Calculated properties

According to HSE06 on r²SCAN geometries, an O atom (bonded to 2 Ga and 1 Zn; 3.25 Å from the defect) at an O vacancy (charge 0; the missing O was bonded to 1 Ga and 2 Zn; nearest metals Zn at 1.6 Å, Ga at 1.7 Å, Zn at 1.8 Å, Zn at 2.7 Å and Zn at 3.3 Å) in InGaZnO4 in the amorphous state (remark: such values missed their lab check; a learned potential made the glass) has a ¹⁷O quadrupolar coupling constant C_Q of 5.31 MHz.